Calculated properties

a calculation of effective masses (r²SCAN on HSE06's structure, without spin-orbit coupling) run on monoclinic ZnSiSbAs (space group Cc) finished: splitting between the spin-up and spin-down valence band maxima = 0.00 eV, average effective mass of the heavier carrier (r2SCAN) = 0.27 m_e
DFT (PBEsol) run on orthorhombic KPtSi (space group Pnma) finished: magnetic moment = 0.00 μ_B/atom
r²SCAN, for one domain at 0 K run on orthorhombic Li2CdSiO4 (space group Pmn21) finished: abs(d33) = 9.4 pC/N
r²SCAN, of the electrons alone, at long wavelengths run on monoclinic BaNbSbO6 (space group Pc) finished: index of refraction (n) = 2.106, n_max − n_min = 0.112
DFT (PBEsol) run on rhombohedral PdAgH2 (space group R-3m) finished: mean atomic volume = 9.8 Å³/atom
r2SCAN meta-GGA run on NaZn4SnAs2 (space group P-6m2) finished: crystal density = 5.40 g/cm³, E_hull (compound itself excluded from the hull) = 44 meV/atom, cohesive energy (E_coh) = 2.23 eV/atom, DOS(EF) = 0.23 per eV per atom
r2SCAN meta-GGA run on hexagonal ScRh5Ge3 (space group P63/m) finished: crystal density = 9.35 g/cm³, E_hull (compound itself excluded from the hull) = 51 meV/atom, cohesive energy (E_coh) = 5.45 eV/atom, DOS(EF) = 0.41 per eV per atom
r²SCAN+rVV10 run on orthorhombic cerium(IV) silicate (space group Cmcm) finished: crystal density = 5.15 g/cm³, E_hull (compound itself excluded from the hull) = 91 meV/atom, cohesive energy (E_coh) = 6.75 eV/atom